[DFT-PBEsol] CdSiBi2 (I-42d), (110) surface, 11.5 Å film: CBM depth below vacuum = 4.16 eV
[DFT-PBE] TiCrB (P-62m, #189), substitutional chlorine on the boron site (next to 6 Cr and 3 Ti), 11.1% Cl doping: unit-cell edge length a = 6.125 Å, lattice parameter c = 3.120 Å, mean distance between the dopant and its 9 nearest neighbours = 2.351 Å, relative change in volume per atom = 1.967 %